Calculated properties

We ran r²SCAN+rVV10 on Sn3In2Ba3 (space group Cmcm, No. 63) and found that its D_calc is 5.85 g/cm^3, its energy relative to the most stable decomposition products is 26 meV/atom, its cohesive energy is 3.53 eV atom⁻¹ and its total density of states (TDOS) at E_F is 0.21 per eV per atom.

When VNiO4 (space group Cmcm, No. 63) is calculated with r²SCAN+U, the D_calc is 4.31 g/cm^3.

We ran r²SCAN+rVV10 on PdMg8 (space group I4/mmm, No. 139) and found that its D_calc is 2.72 g/cm^3, its energy relative to the most stable decomposition products is 47 meV/atom, its cohesive energy is 2.24 eV atom⁻¹ and its total density of states (TDOS) at E_F is 0.30 per eV per atom.

When Ga4GeSb2S (space group I-42m, No. 121) is calculated with r²SCAN+rVV10, the D_calc is 5.18 g/cm^3, the energy relative to the most stable decomposition products is 54 meV/atom and the cohesive energy is 3.34 eV atom⁻¹.

We ran r²SCAN+rVV10 on K2Y2Bi2S (space group I4/mmm) and found that its D_calc is 4.78 g/cm^3, its energy relative to the most stable decomposition products is 30 meV/atom, its cohesive energy is 3.90 eV atom⁻¹ and its total density of states (TDOS) at E_F is 0.18 per eV per atom.

When chalcopyrite silver aluminum telluride (without spin polarization) is calculated with r²SCAN+rVV10, the D_calc is 5.36 g/cm^3 and the cohesive energy is 3.38 eV atom⁻¹.

We ran r²SCAN+rVV10 on In2Sc4N (space group Cmmm, No. 65) and found that its D_calc is 5.27 g/cm^3, its cohesive energy is 4.88 eV atom⁻¹ and its total density of states (TDOS) at E_F is 0.575 per eV per atom.

When Th31La (space group Pm-3m, No. 221) is calculated with DFT-r2SCAN, the D_calc is 11.80 g/cm^3, the energy relative to the most stable decomposition products is 7 meV/atom, the cohesive energy is 5.86 eV atom⁻¹ and the total density of states (TDOS) at E_F is 1.16 per eV per atom.

When GaDy3O6 (space group Cmc2_1, No. 36) is calculated with DFT-HSE06, the D_calc is 8.22 g/cm^3 and the energy relative to the most stable decomposition products is 2 meV/atom.

When In4MnZnS8 (space group Cm, No. 8) is calculated with r²SCAN+rVV10, the D_calc is 4.29 g/cm^3, the energy relative to the most stable decomposition products is 38 meV/atom and the cohesive energy is 3.71 eV atom⁻¹.

We ran DFT-r2SCAN on Ti3InN2 (space group P6_3/mmc, No. 194) and found that its D_calc is 6.25 g/cm^3, its energy relative to the most stable decomposition products is 19 meV/atom, its cohesive energy is 5.78 eV atom⁻¹ and its total density of states (TDOS) at E_F is 0.55 per eV per atom.

We ran DFT-r2SCAN on Fe3Rh4Ge (space group Im-3m) and found that its D_calc is 10.15 g/cm^3, its energy relative to the most stable decomposition products is 34 meV/atom, its cohesive energy is 5.25 eV atom⁻¹ and its total density of states (TDOS) at E_F is 0.62 per eV per atom.